| crystal | case | theory | remark | result |
|---|---|---|---|---|
| a-InGaZnO<sub>4</sub> | Zn atom (neighbours O at 1.91, 2.03, 2.03 and 2.10 Å; H at 1.78 Å; nearest metal Zn at 2.93 Å; 1.78 Å from the defect) at interstitial H (charge 0; as H on metal; nearest metals Zn at 1.8 Å, Zn at 2.7 Å, Ga at 3.0 Å, Ga at 3.3 Å and Ga at 3.3 Å) | HSE06 on r²SCAN geometries | a learned potential made the glass; the isotropic part lacks core polarization; this form is never the stable one in HSE06 | isotropic ⁶⁷Zn hyperfine coupling -25.1 MHz; principal ⁶⁷Zn hyperfine value (smallest in size) -5.1 MHz; principal ⁶⁷Zn hyperfine value (middle in size) -31.7 MHz; principal ⁶⁷Zn hyperfine value (largest in size) -38.4 MHz |
| reaction CH<sub>3</sub>CH* + O* → CH<sub>3</sub>C* + OH* on the Ir(111) surface | - | rev-vdW-DF2 | not checked against measurements | reaction energy (each species adsorbed separately) -0.72 eV |
| interstitial La in amorphous SiBCN containing 8% H | charge +3, mean over cells' lowest sites | DFT-r2SCAN | this method missed its lab check; the glass is a bond-switching model; the guest binds to a flaw of the glass in some cells | distance from La to its nearest atom 2.39 Å |
| adsorbate layer of SiF on CoSi<sub>2</sub>(111) with Si termination | 1.12 nm² cell | r²SCAN+rVV10//rev-vdW-DF2 | not checked against measurements; the surface itself rearranges; at best metastable in rev-vdW-DF2 | mean formation energy per adsorbate (13.5 per nm², against HF(g), SiH4(g) and H2(g)) -1.23 eV |